{"formula": "InGaZnO4 with an amorphous structure", "case": "21 O atoms (those within 4 Å of the defect) at an O vacancy holding one H (charge -1; as H on metal; the missing O was bonded to 3 In and 1 Ga; nearest metals In at 1.6 Å, In at 1.8 Å, In at 2.2 Å, Zn at 3.5 Å and Ga at 3.6 Å)", "xc": "DFT (r2SCAN)", "remark": "not checked against measurements; a learned potential made the glass; metals trap two of the electrons, and in HSE06 such forms are almost never as stable as charge +1; without the cell's charged background, about 0.2 eV higher per unit of positive charge", "site-averaged initial-state O 1s CLBE shift relative to the same sites without the defect [eV]": -0.03}
{"formula": "CO adsorbed on Mo(321) precovered with 10.8 N per nm²", "case": "1.11 nm² cell", "xc": "rev-vdW-DF2", "remark": "this method missed its lab check on clean surfaces; the surface itself rearranges; the layer rearranges into a lower form than its reference; the search may have missed a lower arrangement of the layer", "ΔE_ads (negative for stable adsorption) [eV]": -1.65, "ΔE_ads relative to the clean surface (positive = weaker adsorption) [eV]": 0.58}
{"formula": "[SiF3(OH)(H2O)] = [SiF3(OH)2]⁻ + H⁺ in aqueous solution", "xc": "DLPNO-CCSD(T)/CBS//B3LYP-D4 plus ωB97M-V/SMD solvation with no outer waters and a literature proton hydration energy", "remark": "the same calculation in ωB97M-V/SMD missed its lab check; the method's mean absolute error on like measurements is 4.4 log units", "acid dissociation constant (pKa) at 25 °C": -1.7}
{"formula": "beta-silicon carbide", "case": "W at the C position (WC), q = +4, W relaxed into a vacancy–W_i-like complex, phonon–electron scattering omitted, n_def = 1 × 10^20 cm^-3", "xc": "r2SCAN + T-matrix and Boltzmann transport", "remark": "this method missed its lab check on dopants that give free carriers; the defect's scattering is probably a little low; may not be converged in the phonon mesh", "LTC at 300 K with a 20 nm boundary MFP [W/(m·K)]": 22.4, "LTC at 300 K with a 100 nm boundary MFP [W/(m·K)]": 37.2, "LTC at 300 K with a 1000 nm boundary MFP [W/(m·K)]": 49.0}
{"formula": "elementary step SiI2* → SiI* + I* on the Si-terminated (011) surface of MnP-type RhSi (axes b < a < c)", "xc": "harmonic transition-state theory on r2SCAN+rVV10//rev-vdW-DF2", "remark": "the same calculation in rev-vdW-DF2 missed its lab check on barriers", "lg(k_fwd/s⁻¹) at 200 °C": 9.0, "lg(k_fwd/s⁻¹) at 300 °C": 9.6, "lg(k_fwd/s⁻¹) at 400 °C": 10.1, "300 °C reverse rate constant per site at unit coverages, log10(k/s⁻¹)": 10.1, "log10 γ at 300 °C, γ = reaction probability per gas-surface collision": 0.0}
{"formula": "Ru grown pseudomorphically on clean WC(0001) with W termination", "xc": "r2SCAN+rVV10", "remark": "this method missed its lab check on wetting", "differential formation energy per atom of monolayer 1, unstrained bulk metal reference (wetting if negative) [eV]": -0.36, "incremental formation energy per atom of layer 2 vs. unstrained bulk metal [eV]": 0.66, "incremental formation energy per atom of layer 3 vs. unstrained bulk metal [eV]": 0.21, "change in surface free energy from the first ML at 0 K, with the metal chemical potential set to the bulk metal [J m-2]": -0.79, "Eb per atom at 1 ML vs. free atoms (positive = bound) [eV]": 7.03}
{"formula": "H on O's site in a stack of orthorhombic Hf0.5Zr0.5O2 between TiN(111) electrodes with 5.6 more O per nm²", "case": "1.2 Å from the electrode's outer plane at interface 2, at a site bonded to 3 Ti + 1 Zr, 6.3×10¹³ per cm²", "xc": "DFT (r2SCAN)", "remark": "one site in one model; another form of the defect shifts it differently; the oxide holds a little charge at the Fermi level; only its sign was checked against measurements", "electron barrier shift (positive for an increase in effective work function) [eV]": -0.03}
{"formula": "SiH(CH3)3(a) → SiH(CH3)2(a) + CH3(a) on the ruthenium (0001) surface", "xc": "rev-vdW-DF2", "remark": "it probably has a faster way to split", "r(Si···C) of the scissile bond in the transition structure [Å]": 2.06, "ν‡ (magnitude of the imaginary frequency, fixed slab) [cm-1]": 191, "net QTAIM charge on the adsorbate in the transition state [e]": -0.07, "ΔE_ZPE‡ for the forward reaction [eV]": -0.08}
{"formula": "wurtzite CdSe", "sg": "P63mc", "case": "interstitial Zn, in the growth that favours it most, with chemical potentials relative to the elements of -0.2 eV for Zn", "xc": "r2SCAN+rVV10 with HSE06 band edges + a hydrogenic model with r2SCAN's band mass", "remark": "a lower state may be missing; not checked against measurements", "formation energy at the VBM for charge state +1 [eV]": 0.46}
{"formula": "the reaction SiCl3CH3* → SiCl2CH3* + Cl* on Si-terminated tetragonal MoSi2(112)", "xc": "harmonic transition-state theory on rev-vdW-DF2", "remark": "this method missed its lab check on barriers", "lg(k_fwd/s⁻¹) at 200 °C": 4.3, "lg(k_fwd/s⁻¹) at 300 °C": 5.7, "lg(k_fwd/s⁻¹) at 400 °C": 6.6, "300 °C reverse rate constant per site at unit coverages, log10(k/s⁻¹)": -5.3, "log10 γ at 300 °C, γ = reaction probability per gas-surface collision": -7.0}
{"formula": "gaseous SnH(NMe2)2⁺", "case": "cation of: bis(dimethylamido)hydridotin", "xc": "ωB97M-V//ωB97X-D3(BJ)", "multiplicity of the most stable spin state": 1}
{"formula": "bare W(110)", "case": "surface W atom (bonded to H and 10 W; level with the adsorbate-free surface's top heavy atom; one of 6 alike) beside reacted GeH4 (split into GeH (on W) and 3 × H (on W)), coverage 0.88 per nm²", "xc": "RPBE ΔSCF on r2SCAN+rVV10 geometries", "remark": "its lab check passed, but had no case like this; other products may be lower", "W 4f7/2 core-level binding energy (CLBE, Fermi-level reference, aligned to one measured peak) [eV]": 31.20, "W 4f7/2 chemical shift referenced to the substrate's own W 4f7/2 line [eV]": -0.19}
{"formula": "amorphous GeO2", "case": "reaction Ge-O + H2 → Ge-H + H-O of one molecule with one Ge-O bond, at one 1.74 Å bond picked as typical, with the attacked Ge bonded to 4 O, and the leaving O to 2 Ge at an angle of 126° to the bond", "xc": "transition-state theory on r2SCAN+rVV10", "remark": "not checked against measurements; a learned potential made the glass; reducing the cations instead may be far more favourable; no tunnelling or back reaction", "log10 prefactor (s⁻¹, incl. ZPE term, 25 °C)": 11.3, "log₁₀ of the elementary-step rate constant in s⁻¹ once the molecule has reached the bond, at 400 °C": -5.0, "log10 per-bond rate (s⁻¹, equilibrated with 1 bar of gas, 400 °C)": -9.2, "log10 prefactor (s⁻¹, incl. ZPE term, 400 °C)": 11.1, "log₁₀ of the elementary-step rate constant in s⁻¹ once the molecule has reached the bond, at 900 °C": 1.6, "log10 per-bond rate (s⁻¹, equilibrated with 1 bar of gas, 900 °C)": -2.4}
{"formula": "single Mo atom on freestanding pristine monolayer 1H-MoTe2", "xc": "HSE06+rVV10 on r2SCAN+rVV10 geometries", "remark": "not checked against measurements; a trap on the path costs more to leave; assumes that the spin changes freely", "energy barrier for passing through the monolayer from the landing site [eV]": 1.02}
{"formula": "BuNH2 adsorbed on α-cristobalite SiO2(101) with 4.9 single silanols per nm²", "case": "molecular adsorbate, areal density 0.61 nm⁻²", "xc": "HSE06-D3//r2SCAN+rVV10", "remark": "the same calculation in r2SCAN+rVV10 missed its lab check", "binding energy to the surface (negative if bound) [eV]": -1.04}
{"formula": "amorphous In-Ga-Zn oxide (In:Ga:Zn = 4:2:3)", "case": "O atom (bonded to 1 Ga and 3 Zn; to 1 Ga and 2 Zn without the defect; 3.17 Å from the defect) at an O vacancy (charge 0; the missing O was bonded to 1 In, 1 Ga and 1 Zn; nearest metals Ga at 1.6 Å, Zn at 1.7 Å, In at 2.3 Å, In at 3.0 Å and Zn at 3.1 Å)", "xc": "DFT (r2SCAN)", "remark": "such values missed their lab check; a learned potential made the glass; the sign means little, as η is near 1", "¹⁷O quadrupole coupling constant (C_Q) [MHz]": 3.02, "ηQ": 0.98}
{"formula": "monoclinic ordered In0.125Al0.875N", "sg": "No. 8", "case": "interstitial Cr atom (Cr_i), alloy with ordered site occupancies", "xc": "hybrid DFT (HSE06)", "remark": "a lower state may be missing; a further charge may be stable; this method missed its lab check", "most positive stable charge [e]": 3, "lowest stable charge state [e]": 0.00}
{"formula": "C at the [1-10]-tilt Σ11 (113) symmetric grain boundary in fcc Ir", "case": "interstitial, 2.72 solute atoms/nm²", "xc": "DFT (r2SCAN)", "shortest C–Ir interatomic distance [Å]": 1.97, "net atomic charge of the C solute from Bader analysis [e]": -0.60, "Δδn (normal expansion, relative to clean GB) [Å]": 0.14}
{"formula": "the gas-phase dissociation MnBr(CO)2⁻ → Mn(CO)2 + Br⁻", "xc": "ωB97M-V//ωB97X-D3(BJ)", "remark": "not checked against measurements; a ground state's spin is unsure; spin-contaminated", "energy of dissociation at 0 K [eV]": 2.27}
{"formula": "aqueous cleavage of the B-N bond of B(NH2)(OH)-NHB(NH2)2 (a cluster model of boron nitride) by HF2⁻", "case": "with 3 extra explicit water molecules and 1 M etchant, via an associative route", "xc": "LC-ωPBE-D3(BJ)/SMD//B3LYP-D4", "remark": "this method missed its lab check", "free energy of activation ΔG_act (25 °C, max. rise from reactants or any prior minimum) [kJ/mol]": 57.9, "log10 of the Eyring rate constant per bond (s⁻¹) at 25 °C and 1 M etchant": 2.7}
{"formula": "amorphous indium-gallium oxide (1:1 In:Ga)", "case": "O atom (bonded to 3 Ga; 2.87 Å from the defect) at an O vacancy holding two H (charge +2; as one H on metal and a hydroxyl; the missing O was bonded to 2 In and 1 Ga; nearest metals Ga at 1.9 Å, In at 2.3 Å, In at 2.3 Å, Ga at 3.6 Å and In at 3.7 Å)", "xc": "HSE06 on r2SCAN geometries", "remark": "such values missed their lab check; a learned potential made the glass", "¹⁷O quadrupole coupling constant (C_Q) [MHz]": 6.04}
{"formula": "Ag interstitial in a-Ta50C25N25", "case": "relaxed from the largest voids, site-averaged", "xc": "DFT (r2SCAN)", "remark": "this method missed its lab check; a learned potential made the glass; the glass settled further at some sites; single hops understate the barrier to diffusion", "minimum single-hop barrier [eV]": 1.85, "solution energy at the easiest hop's saddle against bulk Ag [eV]": 3.83}
{"formula": "thermal ALD of Rh on Rh(111) from Rh(EtCp)(cod), then chd", "case": "doses: 10 Pa for 2 s then 100 Pa for 10 s, with 5 s purges, chd: 1,3-cyclohexadiene, cod: 1,5-cyclooctadiene", "xc": "a mean-field microkinetic model on optB88-vdW//rev-vdW-DF2 (worse than guessing on published processes)", "remark": "this model missed its lab check; the model has no sink for the precursor's carbon, so any that stays limits growth; no growth of Rh, with solid C favoured; that may be false, as this functional puts deposition too far uphill; not yet steady", "net growth per cycle (GPC) of Rh at 100 °C [atoms/nm²]": 0.00}
{"formula": "MgAl2O4 spinel", "sg": "Fd-3m", "case": "B on Mg's site", "xc": "DFT (r2SCAN)", "nearest-neighbour B–O distance, charge state +1 [Å]": 1.45, "off-centre displacement of the B atom at charge +1 [Å]": 0.47}
{"formula": "gas-phase dissociation InMe2(iBu) → InMe(iBu) + CH3", "xc": "B2GP-PLYP-D3(BJ)//ωB97X-D3(BJ)", "remark": "not checked against measurements", "D_0 [eV]": 2.64}
{"formula": "amorphous In-Ga-Zn-O (In:Ga:Zn = 1:3:2)", "case": "O atom (neighbours Ga at 1.86 Å (which has 4 O), Ga at 2.14 Å (5 O), In at 2.25 Å (4 O), In at 2.52 Å (4 O); 2.91 Å from the defect) at an O vacancy (charge +1; the missing O was bonded to 2 In, 1 Ga and 1 Zn; nearest metals In at 2.0 Å, In at 2.0 Å, Ga at 2.2 Å, Zn at 2.5 Å and Zn at 3.6 Å)", "xc": "HSE06 on r2SCAN geometries", "remark": "a learned potential made the glass; this form is never the stable one in HSE06", "integrated s spin density within the atom's PAW sphere [electrons]": 0.018, "p component of the local spin magnetization in the PAW sphere [electrons]": 0.062}
{"formula": "isolated slab with 2 metal-atom layers built from bulk non-polar Pbcn ZrO2 in the (111) orientation", "case": "Miller indices referred to a 5.0 × 5.6 × 5.2 Å cell, clean surface", "xc": "r2SCAN+rVV10", "remark": "not checked against measurements; the Pbcn crystal isn't quite a minimum; it may have no barrier to the lower form; only metastable; the k-mesh can miss a band edge", "two-surface average ionization energy (IE) [eV]": 7.10, "average electron affinity (EA) of the top and bottom surfaces [eV]": 2.66, "calculated bandgap (counting any surface states) [eV]": 4.4}
{"formula": "wurtzite GaN alloyed with Mg and Si at 16.7% and 16.7% of the cation sites, respectively", "case": "film orientation (0001), 0% biaxial strain, Ga32Mg8Si8N48 simulation cell, one quasi-random structure", "xc": "DFT-PBEsol", "remark": "not checked against measurements", "electromechanical coupling coefficient k_t² [%]": 2.4}
{"formula": "exchange reaction C2H2O4 + [VO2(OH)2]⁻ ⇌ H2O + [VO2(C2O4)(H2O)]⁻ in aq. solution", "case": "ligand, in any protonation state: oxalate", "xc": "r2SCAN-D4/SMD//B3LYP-D4 with no outer waters", "remark": "not checked against measurements, and ωB97M-V/SMD's mean absolute error on binding constants is 8.1 log units", "decimal logarithm of the equilibrium constant K at 25 °C": 7.4}
{"formula": "beta-silicon nitride", "case": "H–H complex (H_i–H_i), lowest-energy configuration for each charge state", "xc": "DFT (r2SCAN)", "remark": "not checked against measurements", "relaxation volume in charge state 0 [Å3]": 1.2, "strain derivative of the formation energy in charge state 0 under tensile biaxial strain in the (001) plane [meV/%]": -63, "strain derivative of the defect formation energy under uniaxial tension along [100], charge state 0 [meV/%]": -18}
{"formula": "an isolated pair of neutral Si and Mo atoms", "case": "lowest electronic state found, relative to the separate atoms", "xc": "scalar-relativistic MP2", "remark": "not checked against measurements; less sure, as one determinant describes the pair poorly", "interatomic potential at 1.3 Å [eV]": 25.99}
{"formula": "monoclinic hafnium oxide", "case": "P at the Hf position (PHf), net spin moment: 0 μB for charge +1, 1 μB for charge 0, metastable defect configuration for charge 0", "xc": "hybrid DFT (HSE06)", "remark": "one charge is never the lowest (negative U)", "ΔQ (+1/0) [amu^½ Å]": 3.42, "largest atom displacement on changing charge state, +1/0 [Å]": 0.21}